DFT results

formula; symmetry; case; functional; remark; result
Nb1 W1 (001) surface; P2_1/m, monoclinic; film thickness 5.3 Å; DFT (PBE); -; "nearest-neighbor distance averaged over all atoms 2.554 Å; distance between the top and bottom atomic planes of the slab 3.671 Å; min. internuclear distance 2.554 Å"
As1 B12 P1; R3m, rhombohedral; -; r2SCAN+D4; -; excess enthalpy over a mechanical mixture of R-3m B6P and R-3m B6As 4.237 meV atom⁻¹
Li4TeSeO8; Amm2; -; PBE+D3(BJ); -; conduction-band effective mass 0.71 m_e
C1 Ge1 Si4; Imm2, orthorhombic; -; SevenNet-0 (machine-learned potential); doubtful: it relaxed to a cell whose proportions differ from the given one's by over 8%; V/N 16.4 Å³ per atom